First-principles data

Q: What does rev-vdW-DF2 give for MeSH adsorbed on bare Rh(111) (coverage 1.01 per nm², intact) (remark: at best metastable, as a reacted form is lower in r2SCAN+rVV10)?
A: The shortest adsorbate–surface S–Rh distance is 2.26 Å.